MgPd8 (#139) by r²SCAN => mean atoms-in-molecules (AIM) basin volume for Mg 5.2 Å³, mean atoms-in-molecules (AIM) basin volume for Pd 16.2 Å³
Sn4SBr6 (C2/m) by r2SCAN+rVV10 => mean atoms-in-molecules (AIM) basin volume for Sn 23.9 Å³, mean atoms-in-molecules (AIM) basin volume for S 25.2 Å³, mean atoms-in-molecules (AIM) basin volume for Br 35.4 Å³
TiNb2Rh3 (Cmmm) by r²SCAN => mean atoms-in-molecules (AIM) basin volume for Ti 9.2 Å³, mean atoms-in-molecules (AIM) basin volume for Nb 14.0 Å³, mean atoms-in-molecules (AIM) basin volume for Rh 18.4 Å³
Fr2Tl3F5 (C2/m) by r²SCAN => mean atoms-in-molecules (AIM) basin volume for Fr 39.0 Å³, mean atoms-in-molecules (AIM) basin volume for Tl 29.4 Å³, mean atoms-in-molecules (AIM) basin volume for F 16.4 Å³
LaYIrO6 (P-31c) by r²SCAN => mean atoms-in-molecules (AIM) basin volume for La 19.5 Å³, mean atoms-in-molecules (AIM) basin volume for Y 12.6 Å³, mean atoms-in-molecules (AIM) basin volume for Ir 10.6 Å³, mean atoms-in-molecules (AIM) basin volume for O 15.0 Å³
Ba3In3Sn (#12) by r²SCAN => mean atoms-in-molecules (AIM) basin volume for Ba 33.1 Å³, mean atoms-in-molecules (AIM) basin volume for In 42.7 Å³, mean atoms-in-molecules (AIM) basin volume for Sn 38.0 Å³
NiRh4Ir4 (I4/mmm) by r²SCAN => mean atoms-in-molecules (AIM) basin volume for Ni 9.8 Å³, mean atoms-in-molecules (AIM) basin volume for Rh 13.2 Å³, mean atoms-in-molecules (AIM) basin volume for Ir 14.9 Å³
C13H11FeNO (P-1) by r2SCAN+rVV10 => mean atoms-in-molecules (AIM) basin volume for N 23.3 Å³, mean atoms-in-molecules (AIM) basin volume for H 6.0 Å³, mean atoms-in-molecules (AIM) basin volume for Fe 10.1 Å³, mean atoms-in-molecules (AIM) basin volume for C 10.0 Å³, mean atoms-in-molecules (AIM) basin volume for O 18.4 Å³
CsTlZrF6 (P312) by r²SCAN => mean atoms-in-molecules (AIM) basin volume for Cs 38.7 Å³, mean atoms-in-molecules (AIM) basin volume for Tl 32.1 Å³, mean atoms-in-molecules (AIM) basin volume for Zr 9.9 Å³, mean atoms-in-molecules (AIM) basin volume for F 18.4 Å³
YScSe3 (#63) by r²SCAN => mean atoms-in-molecules (AIM) basin volume for Y 15.3 Å³, mean atoms-in-molecules (AIM) basin volume for Sc 10.7 Å³, mean atoms-in-molecules (AIM) basin volume for Se 30.8 Å³
Cs3Ca2H7 (#139) by r²SCAN => mean atoms-in-molecules (AIM) basin volume for Cs 39.0 Å³, mean atoms-in-molecules (AIM) basin volume for Ca 14.6 Å³, mean atoms-in-molecules (AIM) basin volume for H 16.2 Å³
Sr3Cu4Sn4 (#71) by r²SCAN => mean atoms-in-molecules (AIM) basin volume for Sr 20.2 Å³, mean atoms-in-molecules (AIM) basin volume for Cu 20.8 Å³, mean atoms-in-molecules (AIM) basin volume for Sn 32.1 Å³
Sc2ZrRh4Zn (#166) by r²SCAN => mean atoms-in-molecules (AIM) basin volume for Sc 9.8 Å³, mean atoms-in-molecules (AIM) basin volume for Zr 12.6 Å³, mean atoms-in-molecules (AIM) basin volume for Rh 20.6 Å³, mean atoms-in-molecules (AIM) basin volume for Zn 13.1 Å³
Pb4Te3I2 (C2/m) by r2SCAN+rVV10 => mean atoms-in-molecules (AIM) basin volume for Pb 27.7 Å³, mean atoms-in-molecules (AIM) basin volume for Te 42.9 Å³, mean atoms-in-molecules (AIM) basin volume for I 49.1 Å³
TiW3P4 (#6) by r²SCAN => mean atoms-in-molecules (AIM) basin volume for Ti 9.2 Å³, mean atoms-in-molecules (AIM) basin volume for W 14.1 Å³, mean atoms-in-molecules (AIM) basin volume for P 16.6 Å³
Na2CdUCl8 (#10) by r2SCAN+U => mean atoms-in-molecules (AIM) basin volume for Na 9.4 Å³, mean atoms-in-molecules (AIM) basin volume for Cd 17.2 Å³, mean atoms-in-molecules (AIM) basin volume for U 19.1 Å³, mean atoms-in-molecules (AIM) basin volume for Cl 34.1 Å³